At the DFT (r2SCAN) level, (100) cleavage through a layer of substitutional Sc on Mo sites in Mo (molybdenum) in Im-3m (2.52 Sc per nm² or 1 per 4 primitive cells of the plane, neutral cell, cut between atomic planes 1.58 Å apart) (remark: r2SCAN probably overstates the clean faces' magnetism) shows a decohesion stress at 0.25 Å opening without atomic relaxation of 28.8 GPa, a decohesion stress at 0.45 Å opening without atomic relaxation of 37.7 GPa, a decohesion stress at 0.65 Å opening without atomic relaxation of 39.5 GPa, a decohesion stress at 0.9 Å opening without atomic relaxation of 36.0 GPa, a decohesion stress at 1.4 Å opening without atomic relaxation of 25.0 GPa and a decohesion stress at 2.2 Å opening without atomic relaxation of 11.7 GPa.
According to DFT (r2SCAN), (111) cleavage through a layer of substitutional P on Si sites in Si (elemental silicon) in Fd-3m (7.8 P per nm² or 1 per primitive cell of the plane, neutral cell, cut between atomic planes 2.36 Å apart) has a decohesion stress at 0.25 Å opening without atomic relaxation of 17.0 GPa, a decohesion stress at 0.33 Å opening without atomic relaxation of 17.7 GPa, a decohesion stress at 0.45 Å opening without atomic relaxation of 16.3 GPa, a decohesion stress at 0.65 Å opening without atomic relaxation of 10.0 GPa, a decohesion stress at 0.9 Å opening without atomic relaxation of 6.54 GPa and a decohesion stress at 1.4 Å opening without atomic relaxation of 2.30 GPa.